{"formula": "Ca4As2Te", "sg": "No. 122", "xc": "r2SCAN", "compression modulus [GPa]": 45}